Calculated properties

SevenNet-l3i5 (machine-learned potential) run on Mn2PdZn (P4/mmm) (remark: doubtful: it relaxed to a cell whose proportions differ from the given one's by over 8%) finished: heat of formation = -0.11 eV/atom
GGA-PBE run on BeHg2Mg2Te5 (#160) (remark: doubtful: the gap is so narrow that the bands may be inverted) finished: electron band mass = 0.04 mₑ
HSE06@PBE run on InGaO3 (#194) finished: calculated minimum direct band gap = 3.056 eV; vs expt.: InGaO3 (β-Ga2O3 type, C2/m): band gap 3.3 eV (approximate)
PET-OMat-S (machine-learned potential) run on Zr6FeTe2 (#189) finished: mean atomic volume = 21.3 A^3/atom